First-principles data

| compound | space group | case | functional | remark | result |
|---|---|---|---|---|---|
| CaO₄Ti₂ | Cmcm | point defect Cr_Ca, on 1 of 6 sublattice sites | HSE06 | doubtful: the cells may be in different spin or electronic states, so their differences needn't come from the stated change | density of states within about 0.4 eV of the Fermi level 0.047 states/eV per atom |
| Rb4HCl3 | Cmmm | S substituting for Cl (site 1 of 2), 1 in 12 | r2SCAN | - | net spin moment of the cell 0.999 μB; largest spin moment on one atom 0.485 μB |
| Ba₂HfOS₃(0 1 0) surface | Immm | film 7.5 angstroms in thickness | r2SCAN | - | surface energy 0.77 J/m² |
| AgInSe₂(1 0 0) surface | Pna2₁ | film 3.7 angstroms in thickness | PBEsol | - | electron affinity 3.94 eV |
| MgSb₄Sr₄Zn | Cm | - | PET-MAD-S 1.6+D3(BJ) (machine-learned potential) | - | energy of formation -1.08 eV per atom |
| CuO₇P₂Zn | C2 | point defect V_P⁰, periodic cell with 33 atoms | r2SCANh | - | computed widest gap near the Fermi level 2.361 eV; computed gap between filled and empty levels 1.117 eV; net spin moment of the cell 6 μB; largest spin moment on one atom 1.448 μB |
| Co2Pt3Cu | P4/mmm | (101) surface, 5.2 Å film | HSE06 | doubtful | work function 4.84 eV |
| CaCuLaPd | F-43m | point defect V_Ca⁰, periodic cell with 32 atoms | r2SCAN | - | mean outward shift of the defect site's first shell of neighbours 0.174 Å; largest shift of a host atom 0.176 Å |
| MoTa₅ | C2/m | point defect Sc_Ta (site 3 of 3), on 1 of 20 sublattice sites | r2SCAN+D3(BJ)-ATM | - | substitution energy 0.78 eV |
| ordered Hf₀.₅Ti₀.₅Ni(0 1 0) surface | P2₁/m | film 7.9 angstroms in thickness | r2SCAN+rVV10 | - | density of states within about 0.2 eV of the Fermi level 0.828 states/eV per atom |
| Se₃YZr(0 1 0) surface | P2₁/m | film 5.7 angstroms in thickness | PET-MAD-S 1.6 (machine-learned potential) | - | surface energy 0.86 J/m² |
| Ba₃O₆W | P2₁/c | - | r2SCAN | - | energy of formation -2.91 eV per atom |
| CdHg₃Se₅Zn | Imm2 | point defect Bi_Se (site 4 of 5), on 1 of 15 sublattice sites | TM | doubtful: it includes the strain energy of another functional's geometry | substitution energy 2.01 eV |
| MoMn2Al | P4/mmm | - | PBEsol | - | bulk modulus 224 GPa |
| ordered CdS₀.₇₅Se₀.₂₅ | Pm | point defect V_Cd⁰ (site 2 of 4), 32-site supercell, all Δμ = 0 relative to the elemental phases | r2SCAN+D3(BJ) | - | defect formation energy 4.62 eV |
| Co5NiCu10 | Amm2 | - | PBEsol | - | density of states within about 0.4 eV of the Fermi level 0.984 states/eV per atom; spin polarisation near the Fermi level -63.75 %; largest spin moment on one atom 1.601 μB; energy of mixing from Ni3Cu5 and Co3Cu5 in the Fmmm structure 9.767 meV/atom |
| Al₂Ga₃P₂Sb₃(0 1 0) surface | Cm | film 4.1 angstroms in thickness | N12-SX | - | computed smallest direct gap 2.181 eV |
| Li3NbO4 | I-43m | Mo substituting for Nb, 1 in 4 | r2SCAN | - | substitution energy 3.58 eV |
| MgCdZn2O4 | Cmmm | N substituting for O (next to 2 Cd, 2 Mg and 2 Zn), 1 in 16 | PBEsol | - | substitution energy 4.88 eV |
| GeTiV(0 0 1) surface | P4/nmm | film 21.0 angstroms in thickness | r2SCAN | - | surface energy 1.93 J/m² |
| PdRh₂Ru(10-10) surface | R-3m | film 7.7 angstroms in thickness | HSE06 | - | work function 4.76 eV |
| AgAl₄Co₂ | R-3m | - | PBEsol | - | bulk modulus 127 GPa |
| antiferroelectric CKN(0 0 1) surface | - | film 21.1 angstroms in thickness | PBEsol | - | surface energy 0.32 J/m² |
| NTi₄ | Cmmm | point defect Nᵢ⁰, 30-atom supercell, Ti-rich conditions | AM05 | doubtful: it includes the strain energy of another functional's geometry | defect formation energy -0.43 eV |